Calculated properties

Ir_n (n = 3) on an α-cristobalite SiO2(101) slab with 4.9 surface Si-H bonds per nm², lowest form found, including any reaction with the surface / r2SCAN+rVV10 (remark: this method missed its lab check; may include a change of the surface itself; it reacts with the surface, and a lower structure may well be missing) / binding energy per atom relative to isolated adatoms (positive = bound) 1.50 eV
Mn_2 cluster on the bare TiN(111) surface with Ti as the outermost layer, lowest form found, unreacted with the surface / RPBE (remark: the same calculation in r2SCAN+rVV10 missed its lab check; the program warned about an electronic state; the slab's magnetism may be an artefact) / binding energy per atom relative to isolated adatoms (positive = bound) 0.01 eV / adatom detachment energy (one atom, final state an isolated adatom) 0.02 eV / Eb/n relative to isolated gas-phase atoms (positive = bound) 2.73 eV
Pt6 on S-deficient monolayer MoS2 (freestanding, one S vacancy per 16 top S sites), lowest form found, unreacted with the surface / r2SCAN+rVV10 (remark: this method missed its lab check; each separated part has a vacancy of its own) / binding energy per atom relative to isolated adatoms (positive = bound) -1.12 eV / adatom detachment energy (one atom, final state an isolated adatom) -1.03 eV / energy cost of dividing into two surface-bound clusters with 4 and 2 atoms 0.25 eV / energy cost of dividing into two surface-bound clusters with 3 and 3 atoms 0.31 eV
Co_2 cluster on Si(100)-(2×1) with F on both dimer atoms, one apiece, lowest form found, including any reaction with the surface / rev-vdW-DF2 (remark: the same calculation in r2SCAN+rVV10 missed its lab check; an atom lies within the surface; it reacts with the surface, and a lower structure may well be missing) / binding energy per atom relative to isolated adatoms (positive = bound) 0.03 eV / formation energy per atom relative to the bulk metal 0.93 eV / Eb/n relative to isolated gas-phase atoms (positive = bound) 4.24 eV
3-atom Ti cluster on Ru(0001), with a full layer of H in fcc hollows, lowest form found, including any reaction with the surface / r2SCAN+rVV10 (remark: this method missed its lab check; it reacts with the surface, and a lower structure may well be missing) / binding energy per atom relative to isolated adatoms (positive = bound) 0.53 eV / formation energy per atom relative to the bulk metal -0.58 eV / Eb/n relative to isolated gas-phase atoms (positive = bound) 5.46 eV
Mg_4 on clean α-Al2O3(0001), lowest form found, unreacted with the surface / r2SCAN+rVV10 (remark: this method missed its lab check) / binding energy per atom relative to isolated adatoms (positive = bound) 0.11 eV / adatom detachment energy (one atom, final state an isolated adatom) -0.10 eV / formation energy per atom relative to the bulk metal 0.01 eV / Eb/n relative to isolated gas-phase atoms (positive = bound) 1.81 eV / energy cost of dividing into two surface-bound clusters with 2 and 2 atoms 0.97 eV